DFT results

DFT-LDA run on AgPt3 (space group Pmmm) finished: DOS near E_F (about ±0.2 eV) = 1.319 states/eV per atom, mean Fermi velocity ⟨v_F⟩ = 3.019 10⁵ m/s
DFT (PBEsol) run on AuPd2La (space group R-3m) finished: DOS near E_F (about ±0.2 eV) = 0.411 states/eV per atom, mean Fermi velocity ⟨v_F⟩ = 6.355 10⁵ m/s, modulus of rigidity (Hill average) = 25.00 GPa, Hill-averaged Young's modulus = 68.26 GPa, C11 = 165.7 GPa, C12 = 82.66 GPa
HISS+SOC run on AuLuSi (space group P63mc), fixed LaAuSi cell (remark: doubtful) finished: DOS near E_F (about ±0.2 eV) = 0.364 states/eV per atom
WC run on Mo3Nb5 (space group P4/mmm), at p = 6 GPa finished: DOS near E_F (about ±0.2 eV) = 0.697 states/eV per atom
HISS run on Zn4FeMn (space group P4/mmm), ε_[100] = +1.6%, uniaxial finished: DOS near E_F (about ±0.2 eV) = 0.219 states/eV per atom, DOS spin polarization near E_F = -16.05 %, largest single-site spin moment (m_max) = 4.340 Bohr magnetons, strain energy = 1.453 meV/atom, longitudinal stress in uniaxial tension (+) or compression (−) = 1.277 GPa
DFT-LDA run on AlPdCaSi2 (space group I-4m2), (100)-plane biaxial strain: +1.2% finished: DOS near E_F (about ±0.2 eV) = 0.225 states/eV per atom
DFT-LDA run on Ag4CaP2 (space group Cmmm), (001)-plane biaxial strain: -1.6% finished: DOS near E_F (about ±0.2 eV) = 0.256 states/eV per atom
WC run on CoFeTiSi (space group F-43m) finished: DOS near E_F (about ±0.2 eV) = 0.496 states/eV per atom, mean Fermi velocity ⟨v_F⟩ = 2.221 10⁵ m/s, DOS spin polarization near E_F = 97.17 %, largest single-site spin moment (m_max) = 0.588 Bohr magnetons
BEEF-vdW run on CaCo2Si2 (space group I4/mmm), +2.4% biaxial strain in the (001) plane finished: DOS near E_F (about ±0.2 eV) = 0.590 states/eV per atom, strain energy = 12.51 meV/atom, half-trace of the in-plane stress tensor (compression negative) = 5.117 GPa
v2-sregTM run on ZnPbAs2 (space group R3m), on the lattice of ZnSnAs2 finished: DOS near E_F (about ±0.2 eV) = 0.106 states/eV per atom
hybrid DFT (HSE06) run on BiSnIn2Au (space group P3m1) finished: DOS near E_F (about ±0.2 eV) = 0.405 states/eV per atom
DFT (r2SCAN) run on ZnRu3V2 (space group P4/mmm) finished: DOS near E_F (about ±0.2 eV) = 0.610 states/eV per atom, isotropically averaged Drude plasma energy = 3.427 eV, in-plane Drude plasma frequency = 4.112 eV, c-axis Drude plasma frequency = 1.195 eV, product of resistivity and electron mean free path, averaged over directions = 17.23 10⁻¹⁶ Ω m², ρ_0λ within the basal plane = 11.86 10⁻¹⁶ Ω m²
hybrid DFT (HSE06) run on Pd3Sn (space group Pmmn), on the lattice of Cu3Sn finished: DOS near E_F (about ±0.2 eV) = 0.256 states/eV per atom
LAK run on InNb3 (space group P4/mmm) (remark: doubtful) finished: DOS near E_F (about ±0.2 eV) = 0.582 states/eV per atom, mean Fermi velocity ⟨v_F⟩ = 3.217 10⁵ m/s
r²SCAN+D3(BJ) run on TiHf2Se3Te3 (space group P3m1) finished: DOS near E_F (about ±0.2 eV) = 0.224 states/eV per atom
r²SCAN+rVV10 run on LiAuCaGe2 (space group I-4m2) finished: DOS near E_F (about ±0.2 eV) = 0.294 states/eV per atom
hybrid DFT (HSE06) run on CuCo7 (space group Fm-3m) finished: DOS near E_F (about ±0.2 eV) = 0.310 states/eV per atom, DOS spin polarization near E_F = -25.28 %, largest single-site spin moment (m_max) = 2.155 Bohr magnetons
DFT (r2SCAN) run on MoW4Nb (space group C2/m), +3% strain along [010], no Poisson relaxation finished: DOS near E_F (about ±0.2 eV) = 0.379 states/eV per atom, strain energy = 19.70 meV/atom, longitudinal stress in uniaxial tension (+) or compression (−) = 12.52 GPa
BEEF-vdW run on CoSrSi (space group P4/nmm) finished: DOS near E_F (about ±0.2 eV) = 0.595 states/eV per atom
DFT (PBEsol) run on Pt2Te (space group P63/mmc) finished: DOS near E_F (about ±0.2 eV) = 0.468 states/eV per atom
WC run on ordered Ba0.5Ca0.5N2 (space group C2) finished: DOS near E_F (about ±0.2 eV) = 0.467 states/eV per atom
hybrid DFT (HSE06) run on Pb3SiGe4 (space group Amm2) finished: DOS near E_F (about ±0.2 eV) = 0.101 states/eV per atom, modulus of rigidity (Hill average) = 27.66 GPa, Hill-averaged Young's modulus = 69.70 GPa, Poisson's ratio ν_H in the Hill approximation = 0.260, longitudinal sound velocity v_l (polycrystalline) = 3.553 km s⁻¹, v_t (polycrystal) = 2.023 km s⁻¹
DFT (PBEsol) run on NiPt2Co (space group P4/mmm) finished: DOS near E_F (about ±0.2 eV) = 1.257 states/eV per atom, mean Fermi velocity ⟨v_F⟩ = 3.253 10⁵ m/s, DOS spin polarization near E_F = -62.59 %, largest single-site spin moment (m_max) = 1.935 Bohr magnetons
HSE12 run on PtGe (space group C2/m), at p = 2 GPa finished: DOS near E_F (about ±0.2 eV) = 0.289 states/eV per atom
DFT-LDA run on AlGa4N4As (space group Imm2) finished: DOS near E_F (about ±0.2 eV) = 0.094 states/eV per atom
DFT (r2SCAN) run on Ta2ZrNbSi2 (space group Fmm2), fixed HfZrTa2Si2 cell finished: DOS near E_F (about ±0.2 eV) = 0.602 states/eV per atom, isotropically averaged Drude plasma energy = 3.773 eV, product of resistivity and electron mean free path, averaged over directions = 14.31 10⁻¹⁶ Ω m²
DFT (r2SCAN) run on MgYNi4 (space group F-43m) finished: DOS near E_F (about ±0.2 eV) = 0.764 states/eV per atom
DFT-LDA run on Pt2WMg (space group P4/mmm) finished: DOS near E_F (about ±0.2 eV) = 0.502 states/eV per atom
DFT (PBEsol) run on ZnMoV2 (space group P4/nmm) finished: DOS near E_F (about ±0.2 eV) = 0.913 states/eV per atom, DOS spin polarization near E_F = 29.45 %, modulus of rigidity (Hill average) = 55.13 GPa, Hill-averaged Young's modulus = 149.5 GPa, C11 = 288.1 GPa, C12 = 141.3 GPa
HISS run on Cu4CaP2 (space group R-3m), ε_biax = +1% in the (0001) plane, all other strains zero finished: DOS near E_F (about ±0.2 eV) = 0.060 states/eV per atom, strain energy = 2.310 meV/atom, half-trace of the in-plane stress tensor (compression negative) = 2.505 GPa
r²SCAN+rVV10+SOC run on Pb7C3 (space group Imm2) finished: DOS near E_F (about ±0.2 eV) = 0.304 states/eV per atom
LAK run on MoHf2 (space group Cmcm), ε_[010] = +2%, uniaxial finished: DOS near E_F (about ±0.2 eV) = 1.079 states/eV per atom